crystal	symmetry	system	functional	remark	conductivity ratio σ/σ$_{bulk}$ assuming equal, constant relaxation times
RuAl	Pm-3m	free-standing 1.56 nm diameter [111] nanowire, 74 atoms per repeat, as Al37Ru37, 300 K, current along the wire	PBEsol on rescaled r2SCAN geometries	not checked against measurements; functionals differ widely on its moments	0.114
TiSi	#62	free-standing [001] nanowire (d = 0.82 nm), 18 atoms per unit cell, composition Ti$_9$Si$_9$, T = 300 K, transport along the wire axis	RPBE on rescaled r2SCAN geometries	not checked against measurements; very sensitive to the Fermi level	0.681
Pd$_2$Si	#189	freestanding 0.19-nm-thick (0001)-oriented thin film, 1 atomic layer, Pd/Si planes terminating both faces, slab boundary 1.75 Å above the next Pd/Si layer, 300 K, in-plane current along [11$\bar{2}$0]	r2SCAN	not checked against measurements	4.13